Calculated properties

Crystal; Case; Functional; Remark; Result
Ru(0001), with a quarter layer of O in hcp hollows (2×2); "O atom (in ClMoO2; bonded to Mo) of the adsorbed product of the step MoO2Cl2 → MoO2Cl* + Cl*, coverage 0.99 per nm²"; PBEsol ΔSCF on r2SCAN+rVV10 geometries; "its lab check passed, but had no case like this; the product may have lower forms"; BE(O 1s) relative to the Fermi edge with single-line experimental calibration 529.81 eV
the reaction CH3CH2CH2* → CH3CHCH2* + H* on Al/Sc-terminated Al3Sc(111); -; rev-vdW-DF2; this method missed its lab check; forward activation barrier from the adsorbed reactant 0.75 eV